First-principles data

At the GGA-PBEsol level, Ti8MoWRh6 intermetallic (space group I4/mmm, tetragonal) shows a DOS within ~0.4 eV of EF of 0.924 states/eV per atom and a ΔH_mix relative to Ti4MoRh3 (P4/mmm) and Ti4WRh3 (P4/mmm) of 0.943 meV atom⁻¹.
At the r²SCAN level, a (010) film of AgAlTe2 (about 9 Å thick ({110} on the underlying cubic axes), with Se for the outermost Te) shows a calculated direct gap Eg,dir of 1.466 eV.
According to HSE03+SOC, the (010) facet of cesium lithium lead selenide (CsLiPbSe2) (space group C2/m, monoclinic) (9.0 Å film) has an electron affinity χ of 1.74 eV.
According to MS1, SrNb2O6 (space group P21/c) (remark: doubtful: it includes the strain energy of another functional's geometry) has an E_f of -3.01 eV atom⁻¹.
At the rVV10 level, a neutral S-site vacancy (site 5 of 5) in Hf3ZrS5Se3 (space group P3m1, trigonal) (36-atom cell, from the pure elements) shows a formation energy E_f of 4.09 eV.
According to HSE, the (010) facet of LaPd2Sn2 intermetallic (space group C2/m, monoclinic) (10.2 Å film) has an E_vac − EF of 3.85 eV.
At the MS-PBEl level, an ultrathin sheet of Hf3PtS4Te4 (space group P2/m, monoclinic) (2 layers) shows a DOS within ~0.2 eV of EF of 0.274 states/eV per atom.
At the PBEsol+DMFT level, the (010) facet of Ti2CrCN2 (space group Immm, orthorhombic) (8.3 Å film) shows a largest long-lived d-shell local moment in the paramagnetic state of 3.220 Bohr magnetons and a largest unscreened (instantaneous) d-shell local moment of 3.448 Bohr magnetons.
At the optPBE-vdW level, a Pb dopant on a Ga site (site 1 of 3) in Y2RhNi3Ga4 intermetallic (space group C222, orthorhombic) (1 in 12) shows a DOS within ~0.4 eV of EF of 0.609 states/eV per atom.
According to GGA-PBEsol, TiRhAs (space group Pnma) (remark: doubtful: the average over energy may be far from the value at the Fermi level itself, and can even change the other way) has a DOS within ~0.4 eV of EF of 0.465 states/eV per atom.
At the GGA-PBEsol level, the (110) facet of MgInBi intermetallic (space group F-43m, cubic) (5.0 Å film) (remark: doubtful) shows an E_vac − EF of 3.74 eV.
At the r²SCAN level, a neutral Cd-site vacancy (site 6 of 6) in Cd6HgS5Se2 (space group R3m, rhombohedral) (42-atom cell) shows an average displacement of first-nearest-neighbor atoms away from the defect site of -0.056 angstrom and a max. displacement of host atoms of 0.164 angstrom.
At the PET-MAD-S 1.6 (machine-learned potential) level, the (110) surface of Ag2BiSbSe4 (space group Imma) (8.6 Å film) shows a specific surface energy of 0.26 J/m^2.
According to sX-LDA, an ultrathin sheet of In2Sb4Te9 (space group Cm, monoclinic) (2 layers) (remark: doubtful) has an ionization potential of 5.49 eV.
At the PET-MAD-S 1.6 (machine-learned potential) level, a neutral Ge-site vacancy (site 1 of 9) in Ge9Si7 (space group R3m, rhombohedral) (48-atom cell, Ge-rich) shows a formation energy E_f of 2.56 eV.
At the r²SCAN level, Li substituting for Ni in wolframite-type NiMoO4 (space group P2/c) (25% Li) (remark: not the ground state) shows a net magnetic moment of the simulation cell (spin only) of 5 Bohr magnetons and a maximum spin magnetic moment on a single atom of 1.448 Bohr magnetons.
At the MACE-MPA-0 (machine-learned potential) level, Zr3PdPtNiAl3 (space group P-6) shows an elastic-constant Debye temperature TD of 300.2 K.
At the GGA-PBEsol level, iridium tungsten oxide (IrWO5) (space group Amm2, orthorhombic) shows a DOS within ~0.4 eV of EF of 0.279 states/eV per atom, a G_Hill of 90.63 GPa, an aggregate Young's modulus Y (VRH) of 239.7 GPa and an isotropic Poisson ratio (VRH) of 0.322.
According to GGA-PBEsol, PdAg4Sn intermetallic (space group C2/m, monoclinic) (remark: without LO-TO splitting) has a maximum zone-center phonon frequency (no LO-TO splitting) of 179 1/cm.
At the GGA-PBEsol level, the (110) surface of WMo2Cr (space group P4mm) (6.5 Å film) shows a specific surface energy of 3.28 J/m^2.
According to r²SCAN, a Re dopant on a Ta site (site 2 of 2) in tantalum nitride (Ta3N5) (space group Cmcm, orthorhombic) (1 in 18) has a substitution energy E_sub of 4.50 eV.
At the r²SCAN+D3(BJ) level, a neutral Hg-site vacancy (site 1 of 2) in cadmium mercury zinc sulfide (CdHg2Zn3S6) (space group P3m1, trigonal) (48-atom cell, from the pure elements) (remark: doubtful) shows a formation energy E_f of 2.19 eV.
According to GGA-PBEsol, scandium molybdenum carbide (Sc2Mo2C3) (space group P-1, triclinic) has a DOS within ~0.4 eV of EF of 0.385 states/eV per atom.
According to GGA-PBEsol, strontium niobium aluminum oxide (Sr3NbAl2O9) (space group P-3m1, trigonal) has a single-crystal elastic constant C33 of 321.3 GPa, a single-crystal elastic constant C44 of 99.36 GPa and an isotropic Poisson ratio (VRH) of 0.251.
At the N12 level, a (11-20)-oriented slab of SrAl intermetallic (about 9 Å thick) shows a DOS within ~0.2 eV of EF of 1.064 states/eV per atom.
At the r²SCAN level, the (10-10) surface of MgYPd (space group P-62m) (12.8 Å film) shows a calculated bandgap energy of 0.00 eV.
According to HSE, the (100) facet of Pb3SeTe2 (space group Pmmn, orthorhombic) (4.5 Å film) has an electron affinity χ of 3.27 eV.
At the HSE level, magnesium zinc mercury fluoride (Mg4ZnHg3F8) (space group R-3m, rhombohedral) (remark: doubtful: it includes the strain energy of another functional's geometry) shows an E_f of -2.60 eV atom⁻¹.
At the r²SCAN level, RuIr3 (space group P63/mmc) shows a lattice parameter along the a axis of 5.452 angstrom and a c lattice constant of 4.366 angstrom.
According to LDA, Mg2ScZn9 intermetallic (space group C2/m, monoclinic) has a DOS within ~0.4 eV of EF of 0.354 states/eV per atom.
According to r²SCAN, rubidium lanthanum thallium bromide (RbLaTl2Br6) (space group R3, rhombohedral) has a lattice parameter along the a axis of 8.317 angstrom and a c lattice constant of 21.05 angstrom.
At the HSE level, a Se dopant on a P site (site 2 of 2) in Sc8P3S4 (space group C2/m, monoclinic) (1 in 6) (remark: doubtful: it includes the strain energy of another functional's geometry) shows a substitution energy E_sub of 0.01 eV.